Calculated properties

According to GGA-PBEsol, MgCd2ZnSe4 [Amm2] (-1.2% uniaxial strain parallel to [100]) (remark: doubtful) has a mean electronic relative permittivity of 6.972 and a long-wavelength refractive index (mean over directions) of 2.640.